DFT results

crystal  space group  system  theory  remark  log₁₀ c_eq (dissolved Cl atoms per host atom, T = 100 °C)  log₁₀ c_eq (dissolved Cl atoms per host atom, T = 400 °C)  log₁₀ c_eq (dissolved Cl atoms per host atom, T = 800 °C)
cubic Mo  Im3̄m  Clᵢ, Cl₂ partial pressure of 1 bar, provided no compound precipitates  r2SCAN meta-GGA  not checked against measurements  -88.3  -50.8  -33.4
cubic PtAl₂  Fm3̄m  Clᵢ, p(HCl) = p(H₂) = 1 bar, assuming no compound formation  r2SCAN meta-GGA  not checked against measurements; a lower, broken-up form of the interstitial isn't counted  -48.4  -28.2  -18.7
Cu  Fm-3m  interstitial Cl, under 1 bar each of HCl and H2, if no compound forms  r2SCAN meta-GGA  not checked against measurements; the small cell strains the interstitial, raising its energy  -73.2  -42.8  -28.7
cubic RuAl  Pm3̄m  Clᵢ, p(HCl) = p(H₂) = 1 bar, assuming no compound formation  r2SCAN meta-GGA  not checked against measurements  -81.1  -47.3  -31.6